First-principles data

According to r2SCAN+rVV10, C7H6S5 in #2 has a mean Bader basin volume (C) of 9.8 Å³, a mean Bader basin volume (H) of 6.7 Å³ and a mean Bader basin volume (S) of 25.5 Å³.
According to r2SCAN, La4InGe2 in I-42d has a mean Bader basin volume (La) of 25.9 Å³, a mean Bader basin volume (In) of 40.1 Å³ and a mean Bader basin volume (Ge) of 36.1 Å³.
According to r2SCAN+rVV10, C12H16Cl2N2O in #2 has a mean Bader basin volume (C) of 10.2 Å³, a mean Bader basin volume (H) of 5.1 Å³, a mean Bader basin volume (O) of 21.1 Å³, a mean Bader basin volume (N) of 12.5 Å³ and a mean Bader basin volume (Cl) of 34.0 Å³.
According to r2SCAN+rVV10, rubidium lithium titanium telluride (RbLiTiTe3) in #11 has a mean Bader basin volume (Rb) of 29.2 Å³, a mean Bader basin volume (Li) of 3.8 Å³, a mean Bader basin volume (Ti) of 11.3 Å³ and a mean Bader basin volume (Te) of 45.9 Å³.
At the r2SCAN level, intermetallic BaAu2Ga6 in #123 shows a mean Bader basin volume (Ba) of 26.7 Å³, a mean Bader basin volume (Au) of 26.3 Å³ and a mean Bader basin volume (Ga) of 18.0 Å³.
According to r2SCAN, barium copper phosphide (Ba3Cu2P4) in #12 has a mean Bader basin volume (Ba) of 26.2 Å³, a mean Bader basin volume (Cu) of 16.8 Å³ and a mean Bader basin volume (P) of 23.9 Å³.
According to r2SCAN+rVV10, PtSeBr2 in #2 has a mean Bader basin volume (Pt) of 20.6 Å³, a mean Bader basin volume (Se) of 20.5 Å³ and a mean Bader basin volume (Br) of 30.6 Å³.
At the r2SCAN+rVV10 level, Ba2LaGaS5 in P-1 shows a mean Bader basin volume (Ba) of 26.7 Å³, a mean Bader basin volume (La) of 21.2 Å³, a mean Bader basin volume (Ga) of 12.0 Å³ and a mean Bader basin volume (S) of 32.0 Å³.
According to r2SCAN, potassium cerium copper phosphide (KCeCu2P2) in #164 has a mean Bader basin volume (K) of 21.2 Å³, a mean Bader basin volume (Ce) of 19.4 Å³, a mean Bader basin volume (Cu) of 16.8 Å³ and a mean Bader basin volume (P) of 26.0 Å³.
According to r2SCAN, LiTlUS3 in Cmcm has a mean Bader basin volume (Li) of 3.4 Å³, a mean Bader basin volume (Tl) of 31.5 Å³, a mean Bader basin volume (U) of 19.9 Å³ and a mean Bader basin volume (S) of 31.4 Å³.
At the r2SCAN+U level, sodium neptunium tantalum oxide (NaNpTaO6) in #163 shows a mean Bader basin volume (Na) of 9.1 Å³, a mean Bader basin volume (Np) of 14.4 Å³, a mean Bader basin volume (Ta) of 9.3 Å³ and a mean Bader basin volume (O) of 16.0 Å³.
At the r2SCAN+rVV10 level, Tl5SbS4Cl2 in #38 shows a mean Bader basin volume (Tl) of 31.3 Å³, a mean Bader basin volume (Sb) of 18.5 Å³, a mean Bader basin volume (S) of 30.1 Å³ and a mean Bader basin volume (Cl) of 31.8 Å³.